Calculated properties

Crystal & System & Functional & Remark & Electron affinity (from the bulk band edge, mean of both faces) [eV] \\
\hline
free-standing (110) slab of nonpolar orthorhombic (Pbcn) Hf₀.₅Zr₀.₅O₂ with 3 cation layers & indexed with a = 5.0 Å, b = 5.7 Å, c = 5.2 Å, alternating Hf/Zr layers, no adsorbates & one-shot HSE06 on r2SCAN+rVV10 orbitals and geometries & not checked against measurements; the k-mesh can miss a band edge & 1.28 \\
vacuum-separated HfO₂ (010) slab containing 6 cation planes and constructed from the non-centrosymmetric orthorhombic structure (space group Pca2_1) & bulk P along [001], 1 surface oxygen per face per 26 Å² cell replaced, each by 2 chlorine atoms & HSE06 on r2SCAN+rVV10 geometries & not checked against measurements; the k-mesh can miss a band edge & 3.51 \\
slab model of the monoclinic ZrO₂ (1̄01) surface (P21/c, free-standing, 8 cation layers) & added O coverage of 3 per 35 Å² on each face, bound as peroxide & one-shot HSE06 on r2SCAN+rVV10 orbitals and geometries & not checked against measurements; the k-mesh can miss a band edge & 3.77 \\